When Pb substituting for Bi in YAuBi2 [P4/mmm] (1 in 16) is calculated with DFT-r2SCAN (remark: doubtful: the cells may differ in a second way, such as a distortion that only some of them made, so their differences needn't come from the stated change), the substitutional energy is -0.10 eV.

When arsenic at the tellurium position (AsTe) in 1T-silicon ditelluride (sublattice concentration 1/36) is calculated with r²SCAN+D3(BJ), the substitutional energy is 0.61 eV.

We ran PET-OMat-S (machine-learned potential) on arsenic at the tellurium position (AsTe) in MnPd2Te4 [I4_1/amd] (sublattice concentration 1/16) and found that its substitutional energy is 0.45 eV.

We ran DFT-r2SCAN on tellurium at the silicon position (TeSi) in FeSi-type ruthenium monosilicide [P2_13] (sublattice concentration 1/16) and found that its substitutional energy is 3.34 eV.

When iron at the magnesium position (FeMg) in BaBiFMg [P4/nmm] (sublattice concentration 1/8) is calculated with SCAN+rVV10 (remark: doubtful: it includes the strain energy of another functional's geometry), the substitutional energy is 1.85 eV.

We ran GAM on vanadium at the manganese position in Au2MgMn [P4/mmm] (sublattice concentration 1/8) (remark: doubtful: it includes the strain energy of another functional's geometry) and found that its substitutional energy is 1.09 eV.

When magnesium at the gold position (MgAu) in AuK2Sb [Cmcm] (sublattice concentration 1/8) is calculated with PET-MAD-S 1.6 (machine-learned potential), the substitutional energy is 0.22 eV.

When aluminum at the cadmium position (AlCd) in CdCuNaS2 [P3m1] (sublattice concentration 1/9) is calculated with optB88-vdW (remark: doubtful: it includes the strain energy of another functional's geometry), the substitutional energy is -0.37 eV.